DFT results

crystal	symmetry	system	method	result
ZnAu₄Ge	No. 70	(010) surface, 11.3 Å thin film	HSE06 hybrid DFT	near-Fermi-level density of states (DOS, window half-width ≈ 0.2 eV) 0.317 states/eV per atom
GaCoRuGe	No. 216	(110) surface, 4.2 Å thin film	r²SCAN+rVV10	near-Fermi-level density of states (DOS, window half-width ≈ 0.2 eV) 0.619 states/eV per atom; spin polarization near EF -42.03 %; largest local magnetic moment (spin contribution) 1.408 μB